Calculated properties

With r2SCAN, we obtain for MnN (I4/m) a lattice constant a of 7.486 Å, a c lattice constant of 3.014 Å, a theoretical density of 5.423 g cm⁻³, a mean nearest-neighbour distance of 1.804 Å and a separation of the closest pair of atoms of 1.804 Å. With r2SCAN, we obtain for a gold dopant on a silver site in hexagonal AgGe2La2Pd (P-6m2, no. 187) (11.1% Au doping) a lattice constant a of 4.418 Å, a c lattice constant of 8.433 Å, an average nearest-neighbor distance at the 3-coordinate dopant site of 2.543 Å and a volumetric strain based on volume per atom of -0.087 %. Calculations on tetragonal In3PdSc4 (P4/mmm, no. 123) with r2SCAN yield a lattice constant a of 3.310 Å, a c lattice constant of 15.54 Å, a theoretical density of 6.154 g cm⁻³, a mean nearest-neighbour distance of 3.006 Å and a separation of the closest pair of atoms of 2.841 Å. Calculations on a silicon dopant on an antimony site in cubic GeSbV6 (Pm-3, no. 200) (on 1 of 4 sublattice sites) with r2SCAN yield a lattice constant a of 4.797 Å, an average nearest-neighbor distance at the 12-coordinate dopant site of 2.612 Å and a volumetric strain based on volume per atom of -1.778 %. With r2SCAN, we obtain for trigonal Al4GaIn3P8 (P3m1, no. 156) a lattice constant a of 3.971 Å and a c lattice constant of 26.23 Å. Calculations on a sulfur dopant on a phosphorus site in tetragonal tantalum monophosphide (I4_1md, no. 109) (on 1 of 18 sublattice sites) with r2SCAN yield a lattice constant a of 3.318 Å, a c lattice constant of 11.42 Å, an average nearest-neighbor distance at the 6-coordinate dopant site of 2.534 Å and a volumetric strain based on volume per atom of -0.195 %. With PBEsol, we obtain for a vanadium dopant on a manganese site (14-fold site) in tetragonal Au4Mn3 (I4/mmm, no. 139) (on 1 of 15 sublattice sites) (remark: not the ground state) a lattice constant a of 3.317 Å, a c lattice constant of 20.00 Å, an average nearest-neighbor distance at the 14-coordinate dopant site of 2.931 Å and a volumetric strain based on volume per atom of 0.400 %. Calculations on a tantalum dopant on a molybdenum site in rhombohedral Mo3Se4 (R-3, no. 148) (on 1 of 12 sublattice sites) with r2SCAN yield a lattice constant a of 9.737 Å, a c lattice constant of 11.30 Å, an average nearest-neighbor distance at the 9-coordinate dopant site of 2.753 Å and a volumetric strain based on volume per atom of -0.744 %. Calculations on an indium dopant on a molybdenum site in trigonal MoS2Te2Zr (P3m1, no. 156) (on 1 of 4 sublattice sites) with r2SCAN+rVV10 yield a lattice constant a of 3.643 Å, a c lattice constant of 13.01 Å, an average nearest-neighbor distance at the 6-coordinate dopant site of 2.812 Å and a volumetric strain based on volume per atom of 3.942 %. Calculations on an aluminum dopant on a nickel site in wolframite-type nickel(II) molybdate (on 1 of 4 sublattice sites) with r2SCAN (remark: not the ground state) yield a lattice constant a of 4.533 Å, a length of lattice vector b of 5.603 Å, a c lattice constant of 4.866 Å, an average nearest-neighbor distance at the 6-coordinate dopant site of 1.927 Å and a volumetric strain based on volume per atom of -1.797 %. Calculations on a germanium dopant on a silicon site in orthorhombic HfSi2Ta2W (Fmm2, no. 42) (on 1 of 12 sublattice sites) with r2SCAN yield a lattice constant a of 5.076 Å, a length of lattice vector b of 8.756 Å, a c lattice constant of 8.735 Å, an average nearest-neighbor distance at the 10-coordinate dopant site of 2.646 Å and a volumetric strain based on volume per atom of 0.386 %. With r2SCAN, we obtain for an arsenic dopant on a tellurium site in tetragonal Ga4Sb2SnTe (I-42m, no. 121) (on 1 of 4 sublattice sites) a lattice constant a of 6.112 Å, a c lattice constant of 12.34 Å, an average nearest-neighbor distance at the 4-coordinate dopant site of 2.504 Å and a volumetric strain based on volume per atom of -1.994 %. With r2SCAN, we obtain for tetragonal AgIn4Zr5 (P4/mmm, no. 123) a lattice constant a of 3.138 Å and a c lattice constant of 21.80 Å. Calculations on a gallium dopant on an indium site (site 2 of 4) in hexagonal CuIn5Ni6 (P-6m2, no. 187) (on 1 of 15 sublattice sites) with r2SCAN yield a lattice constant a of 5.155 Å, a c lattice constant of 8.428 Å, an average nearest-neighbor distance at the 6-coordinate dopant site of 2.513 Å and a volumetric strain based on volume per atom of -1.104 %. Calculations on tetragonal Ge3Ir4La2Ti (P-4m2, no. 115) with r2SCAN yield a lattice constant a of 4.191 Å and a c lattice constant of 10.71 Å. Calculations on monoclinic Bi2CaSn2 (P2_1/m, no. 11) with PBEsol (remark: doubtful: the k-mesh, or the interpolation on it, may be too coarse) yield a lattice constant a of 4.816 Å, a length of lattice vector b of 4.596 Å and a c lattice constant of 13.10 Å.